Simulation summary

Ca3LaPt8 in Cm, Sr substituting for Ca (next to 4 Ca and 12 Pt), 1 in 9
functional: r²SCAN
D(E) averaged from about 0.4 eV below to about 0.4 eV above EF: 0.566 states/eV per atom

Zr2AgZn6 in P6/mmm, neutral zirconium-on-zinc antisite defect, supercell of 27 atoms
functional: r²SCAN
D(E) averaged from about 0.4 eV below to about 0.4 eV above EF: 0.505 states/eV per atom

Ti2Rh2Ni2GaAl in P-4m2, neutral Ga vacancy, 32-atom cell
functional: HSE
D(E) averaged from about 0.4 eV below to about 0.4 eV above EF: 0.566 states/eV per atom

V5Se4 in I4/m
functional: r²SCAN+rVV10
D(E) averaged from about 0.4 eV below to about 0.4 eV above EF: 0.704 states/eV per atom

Zr2MoB6 in P6/mmm, titanium-for-zirconium substitution, on 1 of 12 sublattice sites
functional: GGA-PBEsol
D(E) averaged from about 0.4 eV below to about 0.4 eV above EF: 0.356 states/eV per atom
near-EF spin polarization: 3.26 %

Hf3Zn2Pb in P4/mmm
functional: optB88-vdW
D(E) averaged from about 0.4 eV below to about 0.4 eV above EF: 0.708 states/eV per atom

Nb2W2Mo3C7 in P3m1, phosphorus-for-carbon substitution (site 1 of 7), 14.3% P doping
functional: HSE12
D(E) averaged from about 0.4 eV below to about 0.4 eV above EF: 0.233 states/eV per atom

Zr2NbPt9 in P4/mmm, neutral interstitial carbon atom, supercell of 24 atoms
functional: r²SCAN
remark: doubtful: the average over energy may be far from the value at the Fermi level itself, and can even change the other way
D(E) averaged from about 0.4 eV below to about 0.4 eV above EF: 0.417 states/eV per atom